First-principles data

At the rev-vdW-DF2 level, the reaction Mo(C6H6)* → Mo* + C6H6* on Mo/Si-terminated tetragonal MoSi2(110) (remark: this method missed its lab check) shows an activation energy from the adsorbed reactant of 1.98 eV. According to r2SCAN+rVV10//rev-vdW-DF2, hydrogen transfer from cyclo[CH2CH2CH2CHCH]* to the Al-terminated D0_23-ZrAl3(110) surface, giving cyclo[CH2CH2CHCHCH]* + H* (remark: the same calculation in rev-vdW-DF2 missed its lab check) has an activation energy from the adsorbed reactant of 1.07 eV and a transition-state energy referenced to the vapour-phase reactant of 0.08 eV. According to rev-vdW-DF2, the reaction Rh(EtCp)(cod)* → Rh(cyclo[CCH2CH2CHCHCH2CH2CH])(EtCp)* + H* on Rh(211) precovered with 1.1 (EtCp) per nm² (1.78 nm² cell, cod: 1,5-cyclooctadiene) (remark: this method missed its lab check on clean surfaces' barriers; an adsorbate's ring lies on the surface, and has nearly left its metal; DFT didn't follow the whole path) has an activation energy from the adsorbed reactant of 0.37 eV. At the r2SCAN+rVV10//rev-vdW-DF2 level, CH3CH2I* → CH2CH2I* + H* on Ru(0001) precovered with 2.9 CH2CHCH2/nm² (surface cell area 1.02 nm²) (remark: the same calculation in rev-vdW-DF2 missed its lab check on clean surfaces' barriers) shows an activation energy from the adsorbed reactant of 0.90 eV. At the RPBE//rev-vdW-DF2 level, the reaction CoCp(CO)2* → Co(cyclo[CCHCHCHCH])(CO)2* + H* on Co/Si-terminated CoSi(100) precovered with 5.1 CH3 per nm² (surface cell area 1.56 nm²) (remark: the reactant is unbound in this method, so this means little) shows an activation energy from the adsorbed reactant of 0.42 eV. At the RPBE//rev-vdW-DF2 level, Ni(CO)4* → Ni(CO)3* + CO* over NiSi(111) terminated by Ni and Si, I precoverage 4.3 nm⁻² (surface cell area 1.16 nm²) (remark: the reactant is unbound in this method, so this means little) shows an activation energy from the adsorbed reactant of 2.02 eV. According to optB88-vdW//rev-vdW-DF2, the loss of one H atom from adsorbed CHOH to the Al/Ru-terminated RuAl(110) surface, leaving COH* and H* (remark: the same calculation in rev-vdW-DF2 missed its lab check; the saddle is mainly another motion than the bond's breaking) has an activation energy from the adsorbed reactant of 0.37 eV. At the rev-vdW-DF2 level, the reaction Co(acac)3* → Co(acac)2* + acac* on Si-terminated CoSi2(111) precovered with 4.0 Si per nm² (1.49 nm² cell, acac: acetylacetonate) (remark: this method missed its lab check on clean surfaces' barriers; DFT didn't follow the whole path) shows an activation energy from the adsorbed reactant of 0.19 eV and a transition-state energy referenced to the vapour-phase reactant of -1.06 eV. At the optB88-vdW//rev-vdW-DF2 level, N(CH3)2 ligand loss, Mo((CH3)3CN)2(N(CH3)2)2(ads) → Mo((CH3)3CN)2(N(CH3)2)(ads) + N(CH3)2(ads), on Mo(321) with 16.2 B atoms/nm² preadsorbed (surface cell area 1.67 nm²) (remark: the same calculation in rev-vdW-DF2 missed its lab check on clean surfaces' barriers; an adsorbed state may be short-lived) shows an activation energy from the adsorbed reactant of 0.20 eV. According to rev-vdW-DF2, the elementary step (CH3)3CNH2* → (CH3)3CNH* + H* on the Al-terminated (110) surface of Al3Ta at a preadsorbed Al coverage of 17.2 nm⁻² (surface cell area 1.4 nm²) (remark: this method missed its lab check on clean surfaces' barriers) has an activation energy from the adsorbed reactant of 1.15 eV, a reverse activation barrier from the separately adsorbed products of 1.56 eV, a transition-state energy referenced to the vapour-phase reactant of 0.16 eV and an ETS(covered) − ETS(clean), both relative to the gas phase of 0.14 eV. According to rev-vdW-DF2, the reaction Al(CH3)2(Cp)* → Al(CH3)2* + (Cp)* on Al-terminated θ-CuAl2(001) (remark: this method missed its lab check; an adsorbate's ring lies on the surface, and has nearly left its metal; DFT didn't follow the whole path) has an activation energy from the adsorbed reactant of 0.17 eV. According to r2SCAN+rVV10//rev-vdW-DF2, the AlH(CH3)2I* → Al(CH3)2I* + H* step on the (001) face of Al/Cu-terminated η2-CuAl, indexed with b < c < a (remark: the same calculation in rev-vdW-DF2 missed its lab check; the barrier may be too low, as DFT didn't follow the whole path) has an activation energy from the adsorbed reactant of 0.65 eV. At the rev-vdW-DF2 level, Hf(NH2)Br2(ads) → HfBr2(ads) + NH2(ads) on mixed-terminated (Hf/N) HfN(100) (remark: this method missed its lab check) shows an activation energy from the adsorbed reactant of 0.99 eV. According to optB88-vdW//rev-vdW-DF2, CH3CH(CH3)N(a) → CH3C(CH3)N(a) + H(a) on the Al-terminated (10-11) face of Ni2Al3 (remark: the same calculation in rev-vdW-DF2 missed its lab check) has an activation energy from the adsorbed reactant of 0.63 eV. According to rev-vdW-DF2, the reaction Ni(iPr-amd)2* → Ni(iPr-amd)* + iPr-amd* on Al-terminated NiAl(100) (iPr-amd: N,N'-diisopropylacetamidinate) (remark: this method missed its lab check; an adsorbed state has a lower form, perhaps behind a barrier; the path may rise further; only an estimate, as no saddle converged) has an activation energy from the adsorbed reactant of 0.35 eV. At the optB88-vdW//rev-vdW-DF2 level, the reaction Ni(CH2CHCH2)(Cp)* → Ni(CH2CCH2)(Cp)* + H* on Ni-terminated δ-Ni2Si(100) (axes b < a < c) precovered with 2.9 N(CH3)2 per nm² (surface cell area 1.05 nm²) (remark: the same calculation in rev-vdW-DF2 missed its lab check on clean surfaces' barriers; the layer rearranges into a higher form than its reference, and a lower one may exist; an adsorbate's ring lies on the surface, and has nearly left its metal) shows an activation energy from the adsorbed reactant of 1.20 eV. According to r2SCAN+rVV10//rev-vdW-DF2, the reaction Co(tmeda)Cl2* → Co(CH3N(CH3)CH2CHN(CH3)CH3)Cl2* + H* on Co(0001) (tmeda: tetramethylethylenediamine) (remark: the same calculation in rev-vdW-DF2 missed its lab check; a bond is so stretched that an adsorbate may be little more than its pieces; its magnetic state may differ from rev-vdW-DF2's; the barrier may be far too high, as the path may not begin at the reactant's lowest pose; it probably has a faster way to split; further bonds break past the saddle) has an activation energy from the adsorbed reactant of 3.34 eV. At the RPBE//rev-vdW-DF2 level, the transfer of C2H5 from Al(C2H5)2(Cp)* to the surface, leaving Al(C2H5)(Cp)* and C2H5*, on Al/Rh-terminated RhAl(110) (remark: an adsorbate's ring lies on the surface, and has nearly left its metal) shows an activation energy from the adsorbed reactant of 0.24 eV. According to rev-vdW-DF2, surface Co(CO)3(NO) splitting into Co(CO)3 and NO, all adsorbed, on Al/Co-terminated CoAl(110) precovered with 4.4 CO per nm² (surface cell area 0.91 nm²) (remark: this method missed its lab check on clean surfaces' barriers; the saddle has no imaginary mode on a rigid slab) has an activation energy from the adsorbed reactant of 0.33 eV and a transition-state energy referenced to the vapour-phase reactant of -2.29 eV. According to optB88-vdW//rev-vdW-DF2, dissociation of adsorbed CH3OH into adsorbed CH3 and OH on Ir(211) with 1.6 cyclopentadienyl (Cp) per nm² already adsorbed (surface cell area 1.82 nm²) (remark: the same calculation in rev-vdW-DF2 missed its lab check on clean surfaces' barriers) has an activation energy from the adsorbed reactant of 1.49 eV, a reverse activation barrier from the separately adsorbed products of 2.50 eV and a transition-state energy referenced to the vapour-phase reactant of 0.67 eV. At the RPBE//rev-vdW-DF2 level, the loss of one Cl atom from adsorbed TiCl2 to the Si/Ti-terminated Ti5Si3(0001) surface, leaving TiCl* and Cl* (remark: the program warned about an electronic state) shows an activation energy from the adsorbed reactant of 0.38 eV. According to r2SCAN+rVV10//rev-vdW-DF2, decomposition of adsorbed CH3CH(C)NCHCNC(CH)CH2 to adsorbed CH3CH(C)NCHCNCCH2 and adsorbed CH on the Ni(111) surface (remark: the same calculation in rev-vdW-DF2 missed its lab check) has an activation energy from the adsorbed reactant of 0.48 eV. At the r2SCAN+rVV10//rev-vdW-DF2 level, the surface reaction Ni(CO)* ⟶ Ni* + CO* over Si-terminated NiSi2 (111) bearing 10.4 Si per nm² of precoverage (surface cell area 1.15 nm²) (remark: the same calculation in rev-vdW-DF2 missed its lab check on clean surfaces' barriers; the surface itself rearranges) shows an activation energy from the adsorbed reactant of 1.45 eV and a reverse activation barrier from the separately adsorbed products of 0.25 eV. At the RPBE//rev-vdW-DF2 level, the reaction Ti(N(CH3)2)2Cl2* → Ti(CH3NCH2)(N(CH3)2)Cl2* + H* on Al-terminated γ-TiAl(110) precovered with 7.3 Cl per nm² (surface cell area 1.37 nm²) (remark: the surface itself rearranges; the layer rearranges into a lower form than its reference; the layer has a lower arrangement that the search missed; the barrier may be too high, as the path starts above the reactants' lowest state; counts from the reactant's rearranged layer; the top may be too high, as its layer is in a higher form than the reactant's; the search may have missed a lower arrangement of the layer; may include a further rebuilding of the surface; the layer is metastable; the barrier may be too low, as DFT didn't follow the whole path; the reactant is unbound in this method, so this means little) shows an activation energy from the adsorbed reactant of 2.76 eV.